Computed values

According to HSE06 hybrid DFT, a substitutional Be impurity at the In site neighboring a vacant P site in indium phosphide has a metastable transition level ε(+1/+2) measured from the VBM of 0.79 eV, a metastable transition level ε(+1/+2) measured down from the CBM of 0.56 eV, a metastable transition level ε(0/+1) measured from the VBM of 0.31 eV and a metastable transition level ε(0/+1) measured down from the CBM of 1.04 eV.
At the r²SCAN+rVV10 with HSE06 band edges level, interstitial H in LiNbCl6 [R-3] (in the growth that favours it most) (remark: further charges may be stable; The perfect crystal gains by a distortion that a defect or a carrier set off in another calculation, so it is probably unstable at 0 K, and these numbers are for the undistorted form) shows a defect formation enthalpy with the Fermi energy at midgap of 0.06 eV.
At the r²SCAN+rVV10 level, the Ba$_{2}$CaIn$_{2}$P$_{4}$ (001) surface [#12] (top layer Ba, then P) (remark: The ionisation energy lies outside the usual range, so it may be wrong) shows an azimuthally averaged tensile surface stress of -0.9 N/m.
According to r²SCAN+rVV10 with HSE06 band edges, a H interstitial defect in Hg$_{2}$GeSiAs$_{4}$ [#82] has a transition level ε(0/+1) measured from the VBM of 0.09 eV and a transition level ε(0/+1) measured down from the CBM of 0.00 eV.
At the r2SCAN meta-GGA level, the dinickel germanide (11$\bar{2}$0) surface [#194] (top layer Ni$_{2}$Ge, then Ni$_{2}$Ge) shows a WF of 4.94 eV.
At the r²SCAN with HSE06 band edges level, Co on Cu's site in CaCu2S2 [P-3m1] (remark: further charges may be stable) shows a PL FWHM (300 K, electron capture, initial charge +1) of 0.26 eV.
According to r2SCAN meta-GGA, a substitutionally disordered alloy of Sc$_{x}$Hf$_{1-x}$N (x = 0.5) [#225] (remark: Its Hf was calculated without spin, though such an ion may have a moment. In our three tests the state with spin was the lower, so these values may be a wrong state's) has a formation energy from the elements of -2.11 eV per atom.
According to r2SCAN meta-GGA, the TiPd$_{3}$Al (010) surface [#63] (top layer 2 Pd, then TiAl) has an azimuthally averaged tensile surface stress of 3.9 N/m.
At the r²SCAN+rVV10 level, the (100) surface of ThRhSb [F-43m] (ending in half a plane of Rh over ThSb) shows an E$_{surf}$ of 1.33 J/m2.
According to r2SCAN meta-GGA, the Sr$_{2}$CaIrO$_{6}$ (10$\bar{1}$) surface [#14] (top layer O, then O and O) has an out-of-plane displacement of outer oxygen atoms (positive away from the slab centre) of -0.31 angstrom.
At the r²SCAN+rVV10 level, Ta$_{2}$NiSe$_{7}$ [#12] shows an exfoliation energy per unit area of 23.3 meV Å⁻², an E$_{exf}$ per atom of 76 meV/atom, a monolayer density of states at the Fermi level of 0.13 per eV per atom, an energy overlap between the valence and conduction bands of a single layer of 0.13 eV and a monolayer work function of 5.17 eV.
At the r²SCAN+rVV10 level, Ba2AuSi [R3m] shows a nearest-neighbour bond length d(Au–Si) of 2.60 angstrom, a nearest-neighbour bond length d(Ba–Si) of 3.37 angstrom and a nearest-neighbour bond length d(Ba–Au) of 3.38 angstrom.
At the HSE06 hybrid DFT level, Si on Ga's site next to a vacancy of O in β-Ga2O3 [C2/m] (remark: Si_Ga–v_O(+3) has rearranged away from the named sites) shows a transition level ε(+1/+3) measured from the VBM of 3.02 eV and a transition level ε(+1/+3) measured down from the CBM of 1.16 eV.
At the HSE06 hybrid DFT level, K$_{i}$ diffusion in gallium phosphide (+1 charge state) shows a ΔE$_{m}$ for three-dimensional migration of 1.20 eV.
According to HSE06 hybrid DFT, the BaSr$_{3}$O$_{4}$ (100) surface [#221] (top layer BaSrO$_{2}$, then Sr$_{2}$O$_{2}$, from the bulk band edges) has a valence band maximum below the vacuum level of 3.39 eV.
According to r²SCAN with HSE06 band edges, a H interstitial defect in CaNb$_{2}$O$_{4}$ [#57] has a transition level ε(-1/+1) measured from the VBM of 0.67 eV and a transition level ε(-1/+1) measured down from the CBM of 1.41 eV.